Simulation summary

rhombohedral Zn3Mg2STe4 [R3m, rhombohedral] by MS2 -> CBM effective mass 0.21 m_e